DFT results

[PET-OMat-S (machine-learned potential)] ordered Hf0.5Zr0.5WSi2 (space group Pmmm, no. 47): mean atomic volume = 16.1 Å3/atom